With PBEsol+DMFT, we obtain for Fe6CoSi in P4/mmm (+0.5% biaxial strain in the (110) plane) a largest screened d-shell local moment in the paramagnetic phase of 2.110 μB and a largest instantaneous d-shell magnetic moment of 2.466 μB. With PBEsol+DMFT, we obtain for VSb<sub>3</sub>S<sub>8</sub> in R-3m, No. 166 (fixed VSb<sub>3</sub>Se<sub>8</sub> cell) a largest screened d-shell local moment in the paramagnetic phase of 1.481 μB and a largest instantaneous d-shell magnetic moment of 2.237 μB. With PBEsol+DMFT, we obtain for TaNi<sub>2</sub>B<sub>4</sub> in Immm, No. 71 a largest screened d-shell local moment in the paramagnetic phase of 0.066 μB, a largest instantaneous d-shell magnetic moment of 1.057 μB and a quasiparticle mass renormalisation of 1.178. With PBEsol+DMFT, we obtain for YNi<sub>3</sub>B<sub>2</sub> in P6/mmm, No. 191 a largest screened d-shell local moment in the paramagnetic phase of 0.075 μB, a largest instantaneous d-shell magnetic moment of 1.057 μB and a quasiparticle mass renormalisation of 1.189. Calculations on Fe<sub>7</sub>Pt<sub>2</sub>Co<sub>5</sub> in P4/mmm, No. 123 with PBEsol+DMFT yield a largest screened d-shell local moment in the paramagnetic phase of 2.420 μB and a largest instantaneous d-shell magnetic moment of 2.706 μB. With PBEsol+DMFT, we obtain for trirutile WV<sub>2</sub>O<sub>6</sub> (+1.5% strain applied along the [100] axis) a largest screened d-shell local moment in the paramagnetic phase of 1.904 μB and a largest instantaneous d-shell magnetic moment of 2.150 μB. Calculations on VWFe<sub>4</sub> in F-43m, No. 216 with PBEsol+DMFT yield a largest screened d-shell local moment in the paramagnetic phase of 0.795 μB, a largest instantaneous d-shell magnetic moment of 1.990 μB and a quasiparticle mass renormalisation of 1.929. With PBEsol+DMFT, we obtain for VS in Pnma (-0.8% biaxial strain in the (010) plane) a largest screened d-shell local moment in the paramagnetic phase of 0.443 μB, a largest instantaneous d-shell magnetic moment of 1.900 μB and a quasiparticle mass renormalisation of 1.532. Calculations on CsScMnI<sub>6</sub> in P312, No. 149 with PBEsol+DMFT yield a largest screened d-shell local moment in the paramagnetic phase of 4.872 μB and a largest instantaneous d-shell magnetic moment of 4.885 μB. Calculations on Pd<sub>6</sub>In<sub>2</sub>SnSb in P-6m2, No. 187 with PBEsol+DMFT yield a largest screened d-shell local moment in the paramagnetic phase of 0.022 μB, a largest instantaneous d-shell magnetic moment of 0.691 μB and a quasiparticle mass renormalisation of 1.016. With PBEsol+DMFT, we obtain for Ru<sub>2</sub>Ni<sub>3</sub> in Immm, No. 71 a largest screened d-shell local moment in the paramagnetic phase of 0.211 μB, a largest instantaneous d-shell magnetic moment of 1.576 μB and a quasiparticle mass renormalisation of 1.442. Calculations on VSn<sub>2</sub>Se<sub>6</sub> in P-31m, No. 162 with PBEsol+DMFT (remark: not the ground state) yield a largest screened d-shell local moment in the paramagnetic phase of 0.669 μB, a largest instantaneous d-shell magnetic moment of 1.942 μB and a quasiparticle mass renormalisation of 1.392. Calculations on Fe3Ir in P63/mmc (+3% biaxial strain in the (0001) plane) with PBEsol+DMFT yield a largest screened d-shell local moment in the paramagnetic phase of 0.551 μB, a largest instantaneous d-shell magnetic moment of 1.959 μB and a quasiparticle mass renormalisation of 1.676. With PBEsol+DMFT, we obtain for TlFeH<sub>6</sub> in R-3, No. 148 (remark: not the ground state) a largest screened d-shell local moment in the paramagnetic phase of 2.286 μB and a largest instantaneous d-shell magnetic moment of 2.533 μB. Calculations on MnFe<sub>4</sub>Pd<sub>2</sub>Ni in P4/mmm, No. 123 (+1.2% strain applied along the [100] axis) with PBEsol+DMFT yield a largest screened d-shell local moment in the paramagnetic phase of 3.411 μB and a largest instantaneous d-shell magnetic moment of 3.617 μB. With PBEsol+DMFT, we obtain for Nb2Ru3Sn2 in R3m a largest screened d-shell local moment in the paramagnetic phase of 0.058 μB and a largest instantaneous d-shell magnetic moment of 1.702 μB.